Computed values

PBEsol run on trigonal Y₃Pd₂Cu (P-3m1) finished: density of states within about 0.4 eV of the Fermi energy = 0.682 states/eV per atom
HSE06 run on RuRh, (10-11) film, about 9 Å thick ({20-21} on the underlying hexagonal axes) finished: density of states within about 0.2 eV of the Fermi energy = 0.904 states/eV per atom
HSE06 run on half-Heusler TiRhSb, (110) surface plane, film thickness 8.6 Å finished: computed lowest direct bandgap = 0.725 eV
PBEsol+DMFT run on L12 Pd3Sn (Pm-3m) finished: maximum long-time d-shell magnetic moment in the paramagnetic phase = 0.009 μB, maximum instantaneous local moment of a d shell = 0.675 μB